- amorphous SiO2 after drying, with exposed, strained Si and a free OH coverage of 1.4 per nm², reaction SiH3Cl → SiH3* + Cl*, 1.45 nm² slab cell, gas phase at 10 Pa: transition-state theory on r2SCAN+rVV10 (remark: this method missed its lab check on sticking probabilities; one patch of a glass that a learned potential made; the slab has a lower form) base-10 logarithm of the per-site net rate in s⁻¹ at 150 °C, assuming no competing reactions -2.2, base-10 logarithm of the per-site net rate in s⁻¹ at 250 °C, assuming no competing reactions -1.7, base-10 logarithm of the per-site net rate in s⁻¹ at 350 °C, assuming no competing reactions -1.4, base-10 logarithm of the per-site net rate in s⁻¹ at 450 °C, assuming no competing reactions -1.1